crystal	symmetry	system	method	remark	E<sub>f</sub> [eV]
Pd3Sn	I4/mmm	neutral H interstitial, 32-atom cell, Pd-rich	AM05	doubtful: it includes the strain energy of another functional's geometry	0.25
SrRhNiGa2	I-4m2	neutral Sr-on-Rh antisite, 25-atom cell, from the pure elements	PET-OMAD-S (machine-learned potential)	-	3.50